r2SCAN+SOC gives C₈H₂₀Br₄N₂Pb (space group P2₁/c) a spin splitting of the valence band of 0.00 meV, a coefficient α of the SOC-induced valence-band spin splitting of 0.00 eV Å, a conduction-band spin splitting of 0.00 meV and a spin-splitting parameter α of the conduction band of 0.00 eV Å.
DFT-r2SCAN gives RuIr₂Ga₄ intermetallic (space group I4/mmm) a Ru 4d PDOS per atom integrated over occupied states of 7.6, an occupied Ru 4d band centre relative to EF of -2.67 eV, an Ir 5d PDOS per atom integrated over occupied states of 8.1, an occupied Ir 5d band centre relative to EF of -3.55 eV, a Ga 4s PDOS per atom integrated over occupied states of 1.0 and an occupied Ga 4s band centre relative to EF of -8.06 eV.
r2SCAN+rVV10 predicts that barium scandium bismuth sulfide (Ba₂Sc₂Bi₂S) (space group I4/mmm) has a Bi 6p PDOS per atom integrated over occupied states of 4.5, an occupied Bi 6p band centre relative to EF of -2.64 eV, a S 3p PDOS per atom integrated over occupied states of 4.9 and an occupied S 3p band centre relative to EF of -5.50 eV.
DFT-r2SCAN predicts that Lu2O2Se (space group P-3m1) has an O NQCC (absolute value) of 1.24 MHz, a highest pure quadrupole resonance frequency of oxygen of 0.372 MHz, an electric field gradient Vzz at Se of 7.35 ×10²¹ V/m² and a selenium electric field gradient (EFG) asymmetry parameter of 0.00.
r2SCAN+rVV10 gives BaZnSb2 (space group P4/nmm) a mass density of 6.23 g/cm^3. When BaZnSb2 (SrZnBi2 type, I4/mmm) is measured, the density is 6.12 g/cm³ (single crystal, X-ray density, X-ray diffraction).
DFT-r2SCAN gives Cu₄GeP₁₀ (space group R3m) an enthalpy of formation of -0.14 eV atom⁻¹.
r2SCAN+rVV10 gives yttrium bismuth phosphide (Y₂BiP) (space group R-3m) a total DOS at the Fermi energy calculated with SOC of 0.19 per eV per atom.
DFT-r2SCAN predicts that barium yttrium rhodium oxide (Ba₂YRhO₆) (space group Fm-3m) has an unscreened Drude plasma energy of 1.57 eV, a lowest bulk plasmon energy of 0.82 eV, a width of the transparent window on the high-energy side of the plasmon of 0.44 eV, an opaque-surface solar absorptance α_sol of 79 %, a VLT (10 nm film) of 78 % and an average interband ε₂ between 800 and 2500 nm of 0.82.